DFT results

Calculations on the (10-10) face of CoFe3Ta2 in #194 (12.2 Å film) with HSE06 (remark: doubtful: it includes the strain energy of another functional's geometry) yield a surface energy of 2.56 J/m².

With PBEsol, we obtain for the (010) surface of CsOsNO3 in Pnma (3.6 Å film) a surface energy of 0.12 J/m².

With r2SCAN, we obtain for the (001) face of Ag2K2GeS4 in #70 (15.5 Å film) a surface energy of 0.23 J/m².

With r2SCAN, we obtain for the (001) face of MnBiO3 in #62 (8.1 Å film) a surface energy of 0.71 J/m².